First-principles data

Q: What does r²SCAN with HSE06 band edges give for F_{O} in cubic Ca₆HfO₈ (Fm3̄m) (Wyckoff 24e, fractional coordinates (0.22, 0, 0), defect formation energy minimized over allowed chemical potentials) (remark: further charges may be stable)?
A: The formation energy with Fermi level in mid gap is -0.88 eV.

Task: estimate the DFT (r2SCAN) result for the (010) face of orthorhombic BeSe₂Zn (Pna2₁) (top layer Se, then ZnBe, pattern: 1 of 2 that end so, from the bulk band edges).
Answer: electron affinity 2.83 eV

Q: What does DFT (r2SCAN) give for the (100) face of cubic ordered GaAs₀.₂₅P₀.₇₅ (P4̄3m) (top layer half a plane of Ga, then 2 P and, on the other side, top layer half a plane of Ga, then AsP)?
A: The mean surface energy is 1.17 J/m², the empty surface states below conduction bottom is 0.42 eV and the mean tensile surface stress averaged over directions is -0.1 N/m.

Task: estimate the r²SCAN+U+rVV10 result for the (101) face of monoclinic C₆H₁₂N₂NiO₆ (P2₁) (top layer H (out of CH), then OH₃ (out of CONH₃), H, half a plane of H, H, CN (out of CONH₃), CN, CH, 2 H, C (out of CH) and Ni, from the bulk band edges).
Answer: electron affinity 1.62 eV

Q: What does DFT (r2SCAN) give for the F_{N}–S_{N} complex in GaN?
A: The metastable transition level above valence band (+3/+2) is 1.49 eV and the metastable transition level above valence band (+2/+1) is 1.01 eV.

Q: What does r²SCAN+rVV10 with HSE06 band edges give for Y_{Cd} in rhombohedral CdInPSe (R3m) (under the most favorable growth conditions for the defect)?
A: The formation energy with Fermi level in mid gap is 0.85 eV.

Q: What does r²SCAN+rVV10 give for the (102̄) face of monoclinic BiScSe₃ (P2₁/m) (top layer Se, then Se and Sc)?
A: The outer atoms move out from slab middle (Se) is 0.01 Å.

Task: estimate the DFT (r2SCAN) result for the Ge_{Si}–P_{C} complex in 4H-CSi (P6₃mc).
Answer: binding energy (positive if they attract) (Ge_Si(0) + P_C(+1) → Ge_Si–P_C(+1)) -0.03 eV